{"compound": "rhombohedral LaAlO3", "space_group": "R-3c", "system": "Y on Al's site", "method": "HSE", "distance from the Y atom to its nearest neighbour, O (charge +1) [Å]": 2.10, "displacement of the Y atom from the lattice site (charge +1) [Å]": 0.05, "distance from the Y atom to its nearest neighbour, O (charge 0) [Å]": 2.11, "displacement of the Y atom from the lattice site (charge 0) [Å]": 0.00}